First-principles data

Formula  Method  Remark  Result
iron-cobalt-yttrium metallic glass (60 at.% Fe, 30 at.% Co and 10 at.% Y)  r²SCAN  a learned potential made the glass  density 7.414 g/cm³; mean coordination 12.5; mean bond length 2.668 Å; formation energy 0.0544 eV/atom
a-Sb–Te (11 at.% Sb and 89 at.% Te)  r²SCAN+rVV10  a learned potential made the glass  density 5.867 g/cm³; Young's modulus 20.3 GPa; mean coordination 2.37; mean bond length 2.875 Å; formation energy 0.0941 eV/atom
a-Si-Ca-Zr-O-N (cation ratio Si:Ca:Zr = 65:26:9, N/(N+O) = 0.44)  r²SCAN+rVV10  a learned potential made the glass  density 3.096 g/cm³; Young's modulus 126 GPa; mean coordination of the cations 4.76; mean bond length 2.002 Å; formation energy -2.29 eV/atom
a-Fe–Co–B–C (45 at.% Fe, 14 at.% Co, 31 at.% B and 10 at.% C)  r²SCAN  a learned potential made the glass  density 7.028 g/cm³; mean coordination 11.1; mean bond length 2.314 Å; formation energy 0.0847 eV/atom
Co–Ni–B–P metallic glass (40 at.% Co, 30 at.% Ni, 17 at.% B and 13 at.% P)  r²SCAN  a learned potential made the glass  density 7.887 g/cm³; mean coordination 11.6; mean bond length 2.386 Å; formation energy -0.149 eV/atom
amorphous Hf66Si22Ta12 oxide  r²SCAN+rVV10  a learned potential made the glass  density 7.567 g/cm³; Young's modulus 115 GPa; mean coordination of the cations 5.71; mean bond length 2.013 Å; formation energy -3.44 eV/atom
a-La0.63Zr0.29Al0.08Ox  r²SCAN+rVV10  a learned potential made the glass  density 5.840 g/cm³; Young's modulus 91.6 GPa; mean coordination of the cations 6.35; mean bond length 2.338 Å; formation energy -3.68 eV/atom
amorphous Zr59Si28Ta8Hf5 oxide  r²SCAN+rVV10  a learned potential made the glass  density 5.026 g/cm³; Young's modulus 117 GPa; mean coordination of the cations 5.68; mean bond length 2.018 Å; formation energy -3.40 eV/atom
amorphous Ni52N31Ta17  r²SCAN  a learned potential made the glass  density 9.757 g/cm³; mean coordination 8.98; mean bond length 2.409 Å; formation energy -0.269 eV/atom
Co–Nb–Fe metallic glass (65 at.% Co, 20 at.% Nb and 15 at.% Fe)  r²SCAN  a learned potential made the glass  density 8.715 g/cm³; mean coordination 12.5; mean bond length 2.610 Å; formation energy 0.0747 eV/atom
amorphous Sb23Te77  r²SCAN+rVV10  a learned potential made the glass  density 5.877 g/cm³; Young's modulus 21.3 GPa; mean coordination 2.55; mean bond length 2.906 Å; formation energy 0.0444 eV/atom
a-Sn0.5Ga0.36Zn0.14Ox  r²SCAN+rVV10  a learned potential made the glass  density 6.093 g/cm³; Young's modulus 123 GPa; mean coordination of the cations 5.26; mean bond length 2.007 Å; formation energy -1.81 eV/atom
a-Si–As–Sb–Se (9 at.% Si, 21 at.% As, 40 at.% Sb and 30 at.% Se)  r²SCAN+rVV10  a learned potential made the glass  density 5.064 g/cm³; Young's modulus 25.7 GPa; mean coordination 2.87; mean bond length 2.618 Å; formation energy -0.0594 eV/atom
a-Al0.45Si0.41Sc0.14Ox  a learned potential  -  density 2.680 g/cm³; number density 76.27 atoms/nm³; mean coordination of the cations 4.38
amorphous Ti69Hf13Si13Sr5 oxide  r²SCAN+rVV10  a learned potential made the glass  density 4.509 g/cm³; Young's modulus 110 GPa; mean coordination of the cations 5.58; mean bond length 1.983 Å; formation energy -3.31 eV/atom
a-Ge–As–Se (25 at.% Ge, 38 at.% As and 37 at.% Se)  r²SCAN+rVV10  a learned potential made the glass  density 4.591 g/cm³; Young's modulus 24.8 GPa; mean coordination 2.87; mean bond length 2.442 Å; formation energy -0.0509 eV/atom